Computed values

* Bi6WO12 (space group R-3): DFT-HSE06 calculated smallest direct gap 3.66 eV, calculated band-gap energy (incl. SOC) 2.82 eV
* TcGa31Sb8As24 (space group R3m): DFT-HSE06 calculated E_gap 0.95 eV
* Ca6SnO8 (space group Fm-3m): DFT-r2SCAN bulk modulus K 108 GPa
* Hg2CdTe2Se (space group Cmc21), interstitial Cl: a hydrogen-like model (on r2SCAN+rVV10's band mass) (remark: a hydrogen-like estimate) defect donor level below the conduction band edge 0.00 eV, trap depth of the deepest defect level, relative to the nearest band edge 0.00 eV
* Sr7Cu16VO24 (space group P1): r2SCAN+U ΔEf -1.52 eV atom⁻¹
* β-GaS (space group P63/mmc): DD-r2SCANH with spin-orbit coupling DD-r2SCANH minimum direct gap minus fundamental gap 0.36 eV
* Pd3CuGa (space group Cmcm): DFT-r2SCAN shear modulus 52 GPa, Young's modulus 142 GPa
* B1 ScN(5 1 1) surface: r2SCAN+rVV10 ionisation energy 3.14 eV
* Pt5Al3 (space group Pbam): RPBE (remark: −1.44 eV on another face) ΔE_CO* (RPBE) -1.21 eV
* Li3W4O4(PO4)5 (space group Cc): r2SCAN+U shear modulus 39 GPa, Young's modulus 98 GPa
* Mg2SnF6 (space group C2/c): DFT-HSE06 calculated E_gap 4.52 eV
* HgCd2Se2S (space group Cmc21): HSEsol net magnetization 0.00 μ_B/atom
* BaPb3Te4 (space group Cmmm): r2SCAN+rVV10 shear modulus 22 GPa, Young's modulus 56 GPa
* BaCa7Ti8O24 (space group I-4m2): DFT-HSE06 net magnetization 0.00 μ_B/atom
* Sc3P2Se (space group P-3m1): DFT-r2SCAN calculated E_gap 0.00 eV
* Re3Pd(11-20) surface (space group P63/mmc): DFT-r2SCAN surface energy per unit area 3.03 J/m^2